First-principles data

compound & symmetry & system & observed & theory & remark & result \\
\hline
gamma-Fe & - & - & Fe (fcc, Fm-3m): saturation moment per atom 2.5 μB (film, metastable fcc, epitaxial, high-spin, lattice constant 3.65 A) & revPBE & not the ground state & net spin moment 1.14 μB per atom \\
orthorhombic O5Ta2(010) slab & Cmmm & 19.7 Å thick & - & r2SCAN & - & ionization potential (IP) 5.87 eV \\
gamma-CuTi-type AgTi(100) slab & - & 8.7 Å thick & - & PBE & - & average distance from each atom to its closest neighbor 2.776 angstrom; height difference between the highest and lowest nuclei in the film 7.376 angstrom; shortest interatomic distance 2.670 angstrom \\
tetragonal Be2CaGe2 & P4/nmm & neutral Be vacancy (4-fold site), calculated in a cell of 30 atoms & - & PBEsol & - & average displacement of first-nearest-neighbor atoms away from the defect site -0.040 angstrom; maximum atomic displacement in the host lattice 0.082 angstrom \\